* filled skutterudite ThRu4P12, neutral P on the Ru site, 34-atom host supercell, chemical potentials taken from the elemental phases: r²SCAN formation energy 5.09 eV
* trigonal intermetallic TiTaNb (space group P3m1), neutral Ta on the Nb site, 27-atom host supercell, chemical potentials taken from the elemental phases: SevenNet-0 (machine-learned potential) formation energy -0.01 eV
* cubic intermetallic ScHfAl4 (space group F-43m), neutral Hf-site vacancy, 48-atom host supercell, chemical potentials taken from the elemental phases: PBEsol formation energy 2.60 eV
* orthorhombic Hf4Zr2C3N3 (space group Pmm2), neutral N-site vacancy (site 2 of 3), 24-atom host supercell, chemical potentials taken from the elemental phases: LDA (remark: doubtful: it includes the strain energy of another functional's geometry) formation energy 4.38 eV
* In2Ga5P2As5 (space group Imm2), neutral As vacancy (site 5 of 5), 28-atom cell, from the pure elements: r²SCAN+D3(BJ) formation energy 3.25 eV
* monoclinic Hf4Zr4C7N (space group Cm), neutral C-site vacancy (site 3 of 7), 48-atom host supercell, chemical potentials taken from the elemental phases: PBEsol formation energy 1.61 eV
* tetragonal strontium cobalt silicide SrCoSi (space group P4/nmm), neutral interstitial N atom, 24-atom host supercell, chemical potentials taken from the elemental phases: PET-MAD-S 1.6 (machine-learned potential) formation energy -1.96 eV
* YLuSc2O6 (space group R3), neutral Sc interstitial, 40-atom cell, from the pure elements: MACE-MPA-0+D3(BJ) (machine-learned potential) formation energy 1.02 eV
* cubic iridium platinum silicide IrPtSi (space group F-43m), neutral interstitial Si, 48-atom host supercell, chemical potentials taken from the elemental phases: PBEsol (remark: doubtful) formation energy -0.19 eV
* rhombohedral manganese chromium iron oxide Mn2Cr3FeO8 (space group R-3m), neutral Mn-site vacancy, 28-atom host supercell, chemical potentials taken from the elemental phases: MS0 (remark: doubtful: it includes the strain energy of another functional's geometry) formation energy 4.14 eV
* cubic intermetallic MgZrRhCu (space group F-43m), neutral Cu on the Mg site, 32-atom host supercell, chemical potentials taken from the elemental phases: r²SCAN formation energy 0.89 eV
* trigonal potassium magnesium cobalt hydride K2MgCoH6 (space group P-3), neutral interstitial Li atom, 30-atom host supercell, chemical potentials taken from the elemental phases: PBEsol formation energy 0.74 eV
* cubic magnesium platinum boride Mg2Pt6B (space group Fm-3m), neutral Mg on the Pt site, 36-atom host supercell, chemical potentials taken from the elemental phases: r²SCAN formation energy -0.92 eV
* triclinic KTiPSe5 (space group P-1), neutral P on the Se site (site 4 of 4), 32-atom host supercell, chemical potentials taken from the elemental phases: HSE06 formation energy 1.79 eV
* monoclinic intermetallic AuInSn (space group Cm), neutral Au-site vacancy (site 1 of 4), 36-atom host supercell, chemical potentials taken from the elemental phases: HSE06 (remark: doubtful: it includes the strain energy of another functional's geometry) formation energy 1.12 eV
* trigonal intermetallic Zr3RuZn2 (space group P-3m1), neutral interstitial B atom, 36-atom host supercell, chemical potentials taken from the elemental phases: PBEsol (remark: doubtful) formation energy 0.01 eV